Calculated properties

Task: estimate the HISS result for Li2BeSiTe4 [I-4, No. 82] (at a pressure of 2 GPa).
Answer: atomic volume 26 Å³ per atom

Task: estimate the HSEsol result for NbW [Amm2, No. 38].
Answer: theoretical energy gap 0.0 eV

Task: estimate the optPBE-vdW result for TaNiGe [P-62m, No. 189].
Answer: atomic volume 15 Å³ per atom

Task: estimate the MACE-MPA-0 (machine-learned potential) result for Al3BNP3 [Cm, No. 8].
Answer: lowest optical phonon frequency at Γ (imaginary shown as negative) 107.5 cm^-1

Q: What does rVV10 give for MnSeF [P3m1, No. 156] ([11-20]–[1-100] shear strain: +0.75%)?
A: The lowest optical phonon frequency at Γ (imaginary shown as negative) is 130.4 cm^-1.

Task: estimate the r2SCAN result for InGaAs2 [P3m1, No. 156] (remark: without LO-TO splitting).
Answer: top zone-centre optical mode 246 cm^-1

Task: estimate the PET-MAD-S 1.6 (machine-learned potential) result for NbV2C [Cmcm].
Answer: E_form -0.4 eV atom⁻¹

Q: What does HSE06 give for BeZn2Se3 [P3m1, No. 156]?
A: The E_form is -0.8 eV atom⁻¹.

Task: estimate the HISS result for Ga4Al3P3Sb4 [R3m, No. 160].
Answer: atomic volume 25 Å³ per atom

Task: estimate the PET-OMAD-S (machine-learned potential) result for Rh5Cd [P4/mmm, No. 123] (-1.2% uniaxial deformation along [110]).
Answer: lowest optical phonon frequency at Γ (imaginary shown as negative) 81.49 cm^-1

Q: What does r2SCAN give for MgGa2Te4 [P-42m]?
A: The lowest optical phonon frequency at Γ (imaginary shown as negative) is 57.94 cm^-1, the κl,avg (300 K) is 6.407 W/mK, the κL perpendicular to c at 300 K is 7.649 W/mK, the κL,c(300 K) is 3.921 W/mK and the lattice thermal conductivity (κxx + κyy + κzz)/3 at 300 K with one isotope per element is 6.610 W/mK.

Q: What does PET-OMat-S (machine-learned potential) give for LaYPd2 [Fm-3m, No. 225]?
A: The E_form is -0.8 eV atom⁻¹.

Q: What does r2SCAN give for Sr3CaMg2Se6 [C2, No. 5]?
A: The theoretical energy gap is 2.8 eV.

Q: What does r²SCAN+rVV10 give for Ir4Ni [R-3m, No. 166] (-3% biaxial (0001) strain at constant perpendicular cell length)?
A: The average DOS within approximately ±0.2 eV of the Fermi level is 1.016 states/eV per atom, the energy difference ΔE with respect to the unstrained lattice is 75.51 meV atom⁻¹ and the mean biaxial stress (tension positive) is -32.72 GPa.

Q: What does r²SCAN+rVV10 give for AgZr4InC2 [P-6m2, No. 187]?
A: The theoretical energy gap is 0.0 eV.

Q: What does PBEsol give for Rh2CuGa [Fm-3m, No. 225]?
A: The average DOS within approximately ±0.2 eV of the Fermi level is 1.032 states/eV per atom and the mean Fermi velocity ⟨vF⟩ is 3.380 10⁵ m/s.